Task: estimate the r²SCAN+rVV10 result for CoCp2 adsorbed on fluorinated monoclinic HfO2(001), with 7.6 bridging F per nm² (associative (non-dissociative) adsorption at 0.95 nm⁻²) (remark: one of several forms of this termination; the surface is metastable, as it has a lower form).
Answer: shortest bond from adsorbate C to surface Hf 2.58 Å, largest change in Co-C bond length on adsorption 0.048 Å and largest change in C-C bond length on adsorption 0.032 Å

Task: estimate the rev-vdW-DF2 result for CpH* on HfN(100) (Hf/N termination) (remark: the program warned about an electronic state).
Answer: shortest bond from adsorbate C to surface Hf 2.40 Å, shortest bond from adsorbate H to surface Hf 2.22 Å and longest C-C bond length within the adsorbate 1.57 Å